Computed values

Calculations on Zn replacing Si near the interface of an amorphous SiO2 layer on amorphous InGaZnO4 (d = 1.1 Å from interface 1 into a-SiO2, local coordination 4 × O) with DFT-HSE06 (remark: one site in one model; includes a wider rearrangement of the stack; involves a charge at which the stack's own anions bond to each other; not converged with the cell's size; this method missed its lab check) yield a thermodynamic transition level ε(+1/0) relative to the valence band maximum of amorphous InGaZnO4 of 0.64 eV, a trap level (+1/0) below E_C of a-InGaZnO4 of 1.99 eV, a thermodynamic transition level ε(+1/0) relative to the valence band maximum of amorphous SiO2 of 1.09 eV, a trap level (+1/0) below E_C of a-SiO2 of 6.38 eV, a thermodynamic transition level ε(0/-2) relative to the valence band maximum of amorphous InGaZnO4 of 1.30 eV and a trap level (0/-2) below E_C of a-InGaZnO4 of 1.33 eV. Calculations on [Mn(H3SiO4)(OH)(H2O)4](aq) (octahedral, sextet, ligand bound by 1 O, protonated at O ×3; ligand, in any protonation state: silicate) with ωB97M-V/SMD//B3LYP-D4 with 12 explicit outer waters yield a total IAO charge of the explicit outer hydration shell of 0.04 e. Calculations on a Pd_Si center in silicon carbodiimide nitride (Aea2, no. 41) with DD-RSH-CAM (remark: less sure for a partly filled d or f shell; the carriers may be the host's own; a charge may not be stable) yield a double donor level (+2/+1) above E_v of 0.84 eV, a double donor level (+2/+1) below E_c of 6.62 eV, a triple acceptor level (-2/-3) above E_v of 5.66 eV and a triple acceptor level (-2/-3) below E_c of 1.80 eV. Calculations on the recoil ejection of Ru from the surface of clean Ru(0001) + 7.9 O/nm² (kick along the outward normal to Ru, 9 Ru-Ru and 2 Ru-O bonds to the surface, 1.16 Å below the highest atom, 0.76 nm² cell at 0 K) with RPBE on r²SCAN geometries (remark: the same calculation in r2SCAN missed its lab check on differences between elements' cohesive energies) yield a neutral Ru removal energy at frozen geometry of 8.00 eV. With r²SCAN ΔSCF on r²SCAN+rVV10 geometries, we obtain for a surface N atom (bonded to 3 Si; 2.0 Å below the adsorbate-free surface's top heavy atom; one of 2 alike) beside intact adsorbed BCl3 on clean β-Si3N4(10-10) slab (areal coverage of 0.76 per square nanometer) (remark: its lab check passed, but had no case like this; at best metastable, as a reacted form is lower; a bond of the surface opens) a N 1s BE (vs. E_vac of the adsorbate-free surface, one-point calibration to experiment) of 403.23 eV, a binding energy offset of the nitrogen 1s photoemission peak from the substrate's own peak of -0.28 eV, a N 1s initial-state shift vs. the substrate line of -0.08 eV and a N 1s core-level shift from the substrate line (final-state part only) of -0.20 eV. Calculations on an In atom (bonded to 6 O; 2.66 Å from the defect) at an O vacancy (charge +2; the missing O was bonded to 1 In and 3 Ga; nearest metals Ga at 2.2 Å, Ga at 2.3 Å, Ga at 2.3 Å, In at 2.7 Å and Ga at 3.0 Å) in a-In-Ga-O (cation ratio In:Ga = 1:1) with DFT-r2SCAN (remark: not checked against measurements; a learned potential made the glass; without the cell's charged background, about 0.2 eV higher per unit of positive charge; with the core hole its sign may differ) yield an initial-state In 1s core-level binding energy shift relative to the In average in the defect-free film of 0.52 eV and an initial-state chemical shift of the In 1s XPS binding energy from the same atom's defect-free value of 0.35 eV. With DFT-r2SCAN, we obtain for a Zn atom (bonded to 4 O; 2.51 Å from the defect) at interstitial H (charge +1; as a hydroxyl; nearest metals Ga at 2.4 Å, Zn at 2.5 Å, Zn at 2.6 Å, Zn at 2.8 Å and Ga at 2.9 Å) in amorphous Ga-Zn oxide (Ga:Zn = 1:2) (remark: such values missed their lab check; a learned potential made the glass; includes a lasting rearrangement of the glass) a ⁶⁷Zn quadrupolar coupling constant C_Q of -24.9 MHz and an asymmetry parameter η of the electric field gradient tensor of 0.37. With r²SCAN + harmonic transition-state theory, we obtain for diffusion of interstitial chlorine in molybdenum mononitride (Pnma, no. 62) (Cl sitting on an N site, N displaced, lowest-diffusivity direction, parallel to [001]) (remark: not checked against measurements; the small cell strains the interstitial, raising its energy; the small cell strains the saddle, raising its energy; an unconverged hop may be higher; a lower path may have been missed; most of the impurity would be trapped at vacancies, so a measured diffusivity would be lower) a log10 of the diffusion coefficient in m²/s at 100 °C of -74.8, a log10 of the diffusion coefficient in m²/s at 400 °C of -44.3, a log10 of the diffusion coefficient in m²/s at 800 °C of -30.3, an Arrhenius activation energy E_a of diffusion at 400 °C of 5.06 eV and a log₁₀ of the diffusivity prefactor in m²/s at 400 °C of -6.4. Calculations on an O vacancy in the interfacial region between Al2O3 and the As-terminated In0.5Ga0.5As(001) substrate (1.8 Å deep in a-Al2O3 from interface 1 (top As-terminated (001) surface of In0.5Ga0.5As), 4-fold Al-coordinated site) with DFT-HSE06 (remark: one site in one model; one charge is only metastable; the glass itself may hold the carrier; this method missed its lab check; includes rebonding) yield an ε_vert(-1→0) − E_VBM(In0.5Ga0.5As) of -0.15 eV, an energy gained by relaxing the defect in charge state 0 from the geometry of charge state -1 of 1.38 eV and a ΔQ between the relaxed geometries of charge states 0 and -1 of 9.1 amu^½ Å. With r²SCAN on HSE06 geometries, we obtain for F on O's site next to Ti on Zr's site in monoclinic ZrO2 (P21/c) (charge -1, spin 1, on the O site with 3 Zr at a mean 2.09 Å, about C1 symmetry, nucleus: Ti with 6 O at 2.14 to 2.29 Å and 1 F at 2.20 Å, part of the defect and with the most spin) (remark: not checked against measurements) an e²qQ/h of ⁴⁷Ti of 18.3 MHz. Calculations on a Si atom (bonded to 4 O at 1.61 to 1.63 Å; 3.0 Å from the defect's centre; 1.1 Å into the amorphous SiO2 from the SiO2/HfO2 interface nearest the channel's upper face) at an O vacancy (charge 0; 0.9 Å into the amorphous SiO2 from the SiO2/HfO2 interface nearest the channel's upper face) in a stack of HfO2/SiO2/Si(001) with PBEsol ΔSCF on HSE06 geometries (remark: atoms' shifts narrowly missed their lab check; one small model of the interface; includes a wider rearrangement of the stack; its carriers may lie in a trap of the stack's own; atoms move off their sites; a lower structure may be missing; the frozen core made Si's shifts 12% too large in test molecules; includes this model's interface dipole; not converged with the cell's size) yield a binding-energy shift of the Si 2p photoemission line from its mean position in the defect-free Si interior of 3.39 eV and a ΔE_init(Si 2p) relative to the mean binding energy inside the defect-free Si of 1.38 eV. With DD-r²SCAN, we obtain for the H_i–Ta_Hf center in ordered Hf0.5Zr0.5O2 (Pc, no. 7) (ordered phase of the alloy, minimum-energy defect configuration at each q) (remark: not checked against measurements) a lowest principal elastic dipole moment at charge -2 and E_F = E_v (positive sign: defect expands the lattice) of -0.7 eV, an intermediate principal value of the elastic dipole tensor (positive = expansive) for charge state -2, Fermi level at the VBM of 4.9 eV and a largest eigenvalue of the defect force-dipole tensor at charge -2, with the Fermi level at the valence band edge (positive when the defect expands the lattice) of 15.6 eV.